[r²SCAN+SOC] Ca₂Pt₄NiGe₃ (space group P4̄m2), neutral Ge on the Pt site (GePt) (site 3 of 3), 30-atom supercell, referenced to the pure elements (remark: doubtful: it includes the strain energy of another functional's geometry): formation energy = 1.04 eV
[GGA-PBEsol] Pd₂Sn₃ (space group P6₃/mmc): lowest optical phonon at the zone centre (negative if imaginary) = 43.73 cm⁻¹
[rev-vdW-DF2] Cu₂VS₄ (space group P4̄2m): density of states within about 0.4 eV of the Fermi level = 0.642 states/eV per atom
[r²SCAN+rVV10] Ta2Nb2CN (space group P3m1), (11-20) surface, 4.7 Å film (remark: doubtful): density of states within about 0.2 eV of the Fermi level = 0.697 states/eV per atom
[GGA-PBEsol] ScMnRuSi2 (space group I-4m2), neutral Mn-on-Sc antisite, 25-atom cell: density of states within about 0.4 eV of the Fermi level = 0.554 states/eV per atom, spin polarisation near the Fermi level = -8.63 %, net spin moment of the cell = 17.2 μB, largest spin moment on one atom = 4.012 μB
[HSE] SrZnGa (space group P6₃/mmc), (112̄0)-oriented surface, thickness t = 4.5 Å (remark: doubtful): density of states within about 0.2 eV of the Fermi level = 0.758 states/eV per atom
[HSE12s] TaAuAl (space group P4/nmm), (001)-oriented surface, thickness t = 8.7 Å (remark: doubtful: it includes the strain energy of another functional's geometry): surface energy = 1.04 J/m2
[GGA-PBEsol] Ta5W4 (space group I4/mmm) (remark: without LO-TO splitting): highest zone-center phonon frequency = 186 cm-1
[HISS] Mg₃YCu₃ (space group P6₃/m), (0001)-oriented surface, thickness t = 4.4 Å: density of states within about 0.2 eV of the Fermi level = 0.585 states/eV per atom
[GGA-PBEsol] AlInGa₆As₂Sb₆ (space group Cm): density of states within about 0.4 eV of the Fermi level = 0.067 states/eV per atom, energy of mixing from InGa3AsSb3 and AlGa3AsSb3 in the P3m1 structure = -0.275 meV/atom
[r²SCAN] CaCuO2 (space group P4/mmm), Ir substituting for Cu, 1 in 8 (remark: doubtful: differences from other cells or methods may come from unequal k-meshes, smearings or other settings): largest spin moment on one atom = 0.834 μB
[HSE] PtNiCu₆ (space group C2/m), (010)-oriented surface, thickness t = 5.5 Å (remark: doubtful: the k-mesh, or the interpolation on it, may be too coarse): work function = 4.62 eV
[GGA-PBEsol] Ba₃WO₆ (space group C2/m): mean electron effective mass = 0.73 m_e
[HISS] Pd₉PtAl₄ (space group P1), distant dopant pair: density of states within about 0.4 eV of the Fermi level = 0.244 states/eV per atom
[v2-sregTM] MnCr₂S₄ (space group P1̄), neutral S vacancy (VS) (4-fold site), 28-atom simulation cell: net spin moment of the cell = 0.006 μB, largest spin moment on one atom = 3.931 μB
[LDA (VWN)] RuIrO4 (space group Cmmm): density of states within about 0.2 eV of the Fermi level = 0.469 states/eV per atom
[HSE12s] Bi₃AsSe₃ (space group P2₁/m), (010)-oriented surface, thickness t = 6.3 Å: calculated smallest direct gap = 0.501 eV
[GAM] TiSnS₃Se, neutral Se vacancy (VSe) (next to 2 Sn and 1 Ti) in a sheet, 36-atom simulation cell (remark: doubtful): electron affinity = 5.40 eV
[r²SCAN] Mn₂Pt₁₀AsP (space group I4/mmm): net magnetic moment = 0.68 μB/atom
[DFT-LDA] Y₂ZrZn₃ (space group P3̄m1), (101̄0)-oriented surface, thickness t = 16.8 Å: work function = 3.33 eV
[MS1] GaBNP (space group C2/m), sheet, 5 layers: electron affinity = 3.77 eV
[rev-vdW-DF2] CaMg₂Rh (space group Cmcm), neutral Ca vacancy (VCa), 32-atom supercell, referenced to the pure elements (remark: doubtful: it includes the strain energy of another functional's geometry): formation energy = 2.57 eV
[HSE] Chevrel phase CaMo₆Se₈, I substituting for Se (ISe) (next to 1 Ca and 3 Mo), 1/16 substitution (remark: doubtful: it includes the strain energy of another functional's geometry): substitution energy = 0.74 eV
[GGA-PBEsol] CdAs₂ (space group P4₁2₁2), (001)-oriented surface, thickness t = 15.4 Å: electron affinity = 3.54 eV
[r²SCAN+D3(BJ)-ATM] Zn₂VO₄ (space group Imma), Au substituting for Zn (Au_Zn) (4-fold site), 1/8 substitution: substitution energy = 4.30 eV
[LDA (VWN)] La3BiS2 (space group P-3m1), (11-20) surface, 6.4 Å film (remark: doubtful: it includes the strain energy of another functional's geometry): surface energy = 1.08 J/m2
[PET-OMAD-S (machine-learned potential)] Sc₄SiS₃ (space group I4/mmm), P substituting for S (PS) (site 1 of 2), 1/12 substitution: substitution energy = 0.96 eV
[HSE] Ca₆NiSb₂ (space group P6̄2m), Pb substituting for Sb (PbSb), 1/12 substitution: substitution energy = 1.40 eV
[rev-vdW-DF2] Zr₂Ta₃Ir (space group P6₃/mmc): density of states within about 0.4 eV of the Fermi level = 0.767 states/eV per atom
[HISS] SnGeSeTe (space group R3m), (010) surface, 10.4 Å film: electron affinity = 4.12 eV
[GGA-PBEsol] Ti₂Ge, slab model of the (101̄0) surface, ca. 12 Å thick: work function = 4.14 eV
[GGA-PBEsol] Mo2CoNi (space group I4/mmm): formation energy = 0.00 eV/atom